Simulation summary

Calculations on CaBiF6 (C2/m) with r²SCAN+rVV10 yield a hull distance of 146 meV atom⁻¹, a cohesive energy of the solid of 4.16 eV atom⁻¹ and a ΔHf (incl. SOC) of -2.830 eV atom⁻¹.
Calculations on NpPa₃K₄N₈ (R3̄m, No. 166) with r2SCAN meta-GGA yield a hull distance of 21 meV atom⁻¹.
Calculations on NiCoLaAs₂ (P4/nmm, No. 129) with r2SCAN meta-GGA yield a hull distance of 44 meV atom⁻¹.
With r2SCAN meta-GGA, we obtain for Pu2Rh3As (R-3m) a hull distance of 15 meV atom⁻¹.
Calculations on C₁₃H₅Cl₄N₂S (P1̄, No. 2) with r²SCAN+rVV10 yield a hull distance of 307 meV atom⁻¹ and a cohesive energy of the solid of 5.15 eV atom⁻¹.
Calculations on CrRh (C2/m) with r2SCAN meta-GGA yield a hull distance of 38 meV atom⁻¹.
Calculations on La2CoGa2 (P-1) with r2SCAN meta-GGA yield a hull distance of 110 meV atom⁻¹, a cohesive energy of the solid of 4.10 eV atom⁻¹, a total DOS at the Fermi energy of 0.56 per eV per atom, a band value of the electronic specific heat coefficient of 6.55 mJ/(mol K²) and a mass per unit volume of 6.62 g/cm3.
With r²SCAN+rVV10, we obtain for PdTa₂Te₆ (C2/m, No. 12) a hull distance of 18 meV atom⁻¹.
With r²SCAN+rVV10, we obtain for Np₂TlK₃Te₆ (C2/m, No. 12) a hull distance of 36 meV atom⁻¹.
Calculations on MoTa₄Se₁₀ (Cm, No. 8) with r²SCAN+rVV10 yield a hull distance of 3 meV atom⁻¹.
With r²SCAN+rVV10, we obtain for AcNa₂KI₆ (R3, No. 146) a hull distance of 59 meV atom⁻¹.
With r2SCAN meta-GGA, we obtain for Sn₂In₈Zn (C2/m, No. 12) a hull distance of 85 meV atom⁻¹.